Cr5SiB2 [I4/mcm, no. 140]
functional: r2SCAN
magnetic moment: 0.0 μ_B/atom

W2ScLaC3 [Cm, no. 8]
functional: r2SCAN
wavelength of the dip in reflectivity: 500 nm
R at the reflectance dip: 38 %

YZr4Co5 [P4/mmm]
functional: r2SCAN
average QTAIM atomic volume of Y: 15.6 Å3
average QTAIM atomic volume of Zr: 14.4 Å3
average QTAIM atomic volume of Co: 19.5 Å3

Ru2CaBaGe2 [P4mm, no. 99]
functional: r2SCAN
PDOS(EF) of barium 5d orbitals per eV per atom of Ba: 0.56
PDOS(EF) of calcium 3d orbitals per eV per atom of Ca: 0.18
PDOS(EF) of ruthenium 4d orbitals per eV per atom of Ru: 0.49
PDOS(EF) of germanium 4s orbitals per eV per atom of Ge: 0.019
PDOS(EF) of germanium 4p orbitals per eV per atom of Ge: 0.24

Ta3ReRu [P4/mmm]
functional: r2SCAN
reflectance at 450 nm: 55 %
reflectance at 550 nm: 55 %
reflectance at 633 nm: 58 %
reflectance at 650 nm: 58 %

Sr3Sc2Bi4 [C2/m]
functional: r2SCAN+rVV10
bulk/shear modulus ratio: 1.93
compressional wave velocity: 2.76 km/s
transverse elastic wave velocity vt: 1.53 km/s
Debye sound velocity vD: 1.70 km/s
Debye temperature: 155 K
minimal lattice thermal conductivity (k_min): 0.30 W/mK

TaW2 [Cmcm]
functional: r2SCAN
formation energy per atom: -0.1 eV atom⁻¹

C16H12N2OS [P-1, no. 2]
functional: r2SCAN+rVV10
C–H nearest-neighbor distance: 1.08 Å
C–O nearest-neighbor distance: 1.23 Å
C–N nearest-neighbor distance: 1.32 Å
distance between nearest carbon atoms: 1.37 Å
C–S nearest-neighbor distance: 1.76 Å

AlMg14Si [P-6m2, no. 187]
functional: r2SCAN
average QTAIM atomic volume of Mg: 11.6 Å3
average QTAIM atomic volume of Al: 54.6 Å3
average QTAIM atomic volume of Si: 46.0 Å3

In2Sc2S [R-3m, no. 166]
functional: r2SCAN
g(EF): 0.56 per eV per atom

Np2Ba2O7 [Imma, no. 74]
functional: r2SCAN
conduction-band density-of-states effective mass: 4.3 m_0
NC (300 K): 2.2e+20 per cm³
separation between the lowest conduction band and the next one of the same spin: 0.00 eV
energy offset to the CBM of the other spin channel: 0.58 eV
effective mass of a hole (m*h): 3.8 m_0
hole DOS mass mdh: 2.3 m_0

RuFe2Sr3O9 [P4/mmm, no. 123]
functional: r2SCAN+U
average volume per atom: 12 Å³/atom